Sc4InN5 in Immm, +1.5% biaxial strain in the (100) plane by DFT-PBEsol -> longest distance from N to its first shell of neighbours 2.331 Å, strain normal to the (100) plane -0.706 %
NiZnSn₂ in P-3m1, -1.5% biaxial strain in the (11-20) plane by DFT-PBEsol -> theoretical band gap 0.0 eV
Pt₅InP in P4/mmm by DFT-PBEsol -> volume 16 Å³ per atom
Mg₂GeO₄ in P-3m1 by DFT (r2SCAN) -> theoretical smallest direct gap 4.024 eV; vs experiment: Mg2GeO4 (spinel, Fd-3m): optical gap = 5.1 eV (film, spectroscopic ellipsometry)